Simulation summary

Q: What does r2SCAN give for MoPd12Au3 (P4/mmm)?
A: The mean density of states in a window of roughly ±0.4 eV centred on EF is 1.014 states/eV per atom.

Q: What does PBEsol give for intermetallic MgPt5Ga (P4/mmm, #123)?
A: The mean density of states in a window of roughly ±0.4 eV centred on EF is 0.767 states/eV per atom.

Task: estimate the HSE06+D3(BJ) result for Li2IrI5Br (Cm, #8) (remark: doubtful: the cells may be in different spin or electronic states, so their differences needn't come from the stated change).
Answer: mean density of states in a window of roughly ±0.4 eV centred on EF 0.354 states/eV per atom and mixing enthalpy with respect to P-31m Li2IrBr6 and P-31m Li2IrI6 -1.250 meV atom⁻¹

Task: estimate the r2SCAN+SOC result for neutral antisite Te on the Sn sublattice in magnesium copper tin telluride MgCu2SnTe4 (P-42m, #111) (32-atom cell).
Answer: mean density of states in a window of roughly ±0.4 eV centred on EF 0.184 states/eV per atom

Q: What does vdW-DF give for intermetallic Nb2Mn3Pt (R-3m, #166)?
A: The mean density of states in a window of roughly ±0.4 eV centred on EF is 1.093 states/eV per atom.

Task: estimate the BEEF-vdW result for substitutional Al on the In site in intermetallic Sr2Au4InSn3 (P-4m2, #115) (1 in 4).
Answer: mean density of states in a window of roughly ±0.4 eV centred on EF 0.401 states/eV per atom

Experiment gives Fe3O4 (Fd-3m) an ordered moment of 4 μB (powder, for Fe, 298 K, A (tetrahedral) site, room temperature uncertain).
Q: What does MS1 give for magnetite (Fe3O4) (Fd-3m, #227)?
A: The mean density of states in a window of roughly ±0.4 eV centred on EF is 0.427 states/eV per atom, the spin polarization ratio near the Fermi energy is -98.50 % and the max. atomic spin moment ms is 4.062 Bohr magnetons.

Q: What does AM05 give for beta′-AgCd?
A: The mean density of states in a window of roughly ±0.4 eV centred on EF is 0.251 states/eV per atom.

Q: What does HSE06 give for substitutional As on the Sb site in magnesium palladium antimonide Mg3Pd4Sb (R-3m, #166) (1 in 4)?
A: The mean density of states in a window of roughly ±0.4 eV centred on EF is 0.228 states/eV per atom.

Task: estimate the r2SCAN result for substitutional Al on the Ga site in intermetallic CaPd2Ga3 (P6/mmm, #191) (1 in 18).
Answer: mean density of states in a window of roughly ±0.4 eV centred on EF 0.408 states/eV per atom

Q: What does PBEsol give for substitutional Pb on the Nb site in Z-phase NbCrN (1 in 8)?
A: The mean density of states in a window of roughly ±0.4 eV centred on EF is 0.484 states/eV per atom.

Task: estimate the r2SCAN+SOC result for a neutral Zr monovacancy (site 1 of 2) in zirconium tungsten molybdenum carbide Zr2WMoC4 (P2/m, #10) (32-atom cell).
Answer: mean density of states in a window of roughly ±0.4 eV centred on EF 0.303 states/eV per atom

Q: What does vdW-DF2 give for intermetallic Ta4V4Pd (Cm, #8)?
A: The mean density of states in a window of roughly ±0.4 eV centred on EF is 1.058 states/eV per atom.

Q: What does MS1 give for a neutral Ge monovacancy in FeNi2GeO6 (R3, #146) (40-atom cell)?
A: The mean density of states in a window of roughly ±0.4 eV centred on EF is 0.179 states/eV per atom, the spin polarization ratio near the Fermi energy is 78.24 %, the M_tot per cell is 28 Bohr magnetons and the max. atomic spin moment ms is 4.108 Bohr magnetons.

Q: What does r2SCAN+rVV10 give for substitutional Y on the Zr site in C15 ZrCo2 (Fd-3m, #227) (1 in 8)?
A: The mean density of states in a window of roughly ±0.4 eV centred on EF is 1.189 states/eV per atom.

Q: What does PBEsol give for a neutral Si monovacancy (site 2 of 2) in Ti2Mo8Ge3Si3 (P1, #1) (32-atom cell) (remark: doubtful: it relaxed to a cell whose proportions differ from the given one's by over 8%)?
A: The mean density of states in a window of roughly ±0.4 eV centred on EF is 0.579 states/eV per atom.

Task: estimate the PBEsol result for the palladium bismuth oxide Pd6BiO8 (Fm-3m, #225).
Answer: mean density of states in a window of roughly ±0.4 eV centred on EF 0.244 states/eV per atom

Task: estimate the MS-PBEl result for intermetallic Ni2In2Bi (P3m1, #156).
Answer: mean density of states in a window of roughly ±0.4 eV centred on EF 0.499 states/eV per atom

Task: estimate the BEEF-vdW result for the lutetium nickel gallium germanide Lu3NiGa2Ge3 (P-62m, #189).
Answer: mean density of states in a window of roughly ±0.4 eV centred on EF 0.454 states/eV per atom

Q: What does PBEsol give for gamma-Ti3O5 (C2/c, #15)?
A: The mean density of states in a window of roughly ±0.4 eV centred on EF is 0.698 states/eV per atom.

Q: What does SG4 give for substitutional In on the Ag site (site 1 of 3) in intermetallic SrMg2Ag9 (C2/m, #12) (1 in 27)?
A: The mean density of states in a window of roughly ±0.4 eV centred on EF is 0.362 states/eV per atom.

Task: estimate the HSE06 result for substitutional Co on the Pt site in intermetallic LaIrPtGa2 (Cmme, #67) (1 in 6).
Answer: mean density of states in a window of roughly ±0.4 eV centred on EF 0.401 states/eV per atom

Task: estimate the r2SCAN result for a neutral Nb monovacancy (next to 2 Ge, 2 Nb, 6 Si and 2 Ti) in Ti4Nb4Si5Ge3 (Pm, #6) (32-atom cell).
Answer: mean density of states in a window of roughly ±0.4 eV centred on EF 0.557 states/eV per atom

Q: What does AM05+SOC give for V substituting for Co (6-fold site) in Hf4Co7Ge6 (Im-3m) (14.3% V) (remark: doubtful: the average over energy may be far from the value at the Fermi level itself, and can even change the other way)?
A: The mean density of states in a window of roughly ±0.4 eV centred on EF is 0.758 states/eV per atom.

Q: What does r2SCAN give for substitutional Sc on the Ca site in intermetallic CaPd6Bi (P4/mmm, #123) (1 in 4)?
A: The mean density of states in a window of roughly ±0.4 eV centred on EF is 0.457 states/eV per atom.

Task: estimate the WC result for neutral H at an interstitial site in tantalum niobium molybdenum boride Ta2NbMoB4 (Amm2, #38) (24-atom cell).
Answer: mean density of states in a window of roughly ±0.4 eV centred on EF 0.326 states/eV per atom

Q: What does r2SCAN give for VPt3SSe7 (Pm, #6)?
A: The mean density of states in a window of roughly ±0.4 eV centred on EF is 0.278 states/eV per atom, the spin polarization ratio near the Fermi energy is 39.97 % and the max. atomic spin moment ms is 1.640 Bohr magnetons.

Task: estimate the vdW-DF2 result for intermetallic Ti13Nb3 (Amm2, #38).
Answer: mean density of states in a window of roughly ±0.4 eV centred on EF 1.466 states/eV per atom

Q: What does WC give for D024 TiPt3 (P63/mmc, #194)?
A: The mean density of states in a window of roughly ±0.4 eV centred on EF is 0.563 states/eV per atom.

Task: estimate the PBEsol result for substitutional As on the Ge site (next to 3 Ge, 5 Mo and 2 Si) in Mo3Ge4Si2 (C2/m, #12) (1 in 12).
Answer: mean density of states in a window of roughly ±0.4 eV centred on EF 0.220 states/eV per atom

Task: estimate the PBEsol result for a neutral Pd monovacancy in intermetallic PdAu2Zn2 (R-3m, #166) (35-atom cell).
Answer: mean density of states in a window of roughly ±0.4 eV centred on EF 0.257 states/eV per atom

Task: estimate the GAM result for neutral antisite C on the N sublattice (site 3 of 3) in Ti4V2C3N3 (P3m1, #156) (48-atom cell).
Answer: mean density of states in a window of roughly ±0.4 eV centred on EF 0.449 states/eV per atom